Simulation summary

- one Cu adatom on Cu(111) with substitutional Pd at x = 0.25 in the first atomic layer: r²SCAN+rVV10 (remark: the added element's arrangement is assumed) nearest-neighbor Cu distance at the lowest-energy site 2.35 Å, height above the topmost atom of the clean surface at the most stable adsorption site 1.71 Å, Bader charge q in the most favorable site 0.09 e, magnitude of the Hirshfeld atomic spin population N↑ − N↓ of the adatom at the minimum-energy site 0.00 Bohr magnetons